DFT results

CdZn₅O₆ (P3m1), at the lattice parameters of MgZn₅O₆ | PBEsol | single-crystal elastic constant C33 221.1 GPa | single-crystal elastic constant C44 9.80 GPa | Poisson's ratio (Voigt–Reuss–Hill average) 0.445 | longitudinal sound velocity vl (polycrystalline) 5.556 km s⁻¹ | isotropic aggregate VS 1.750 km s⁻¹ | Debye temperature (elastic) 260.6 K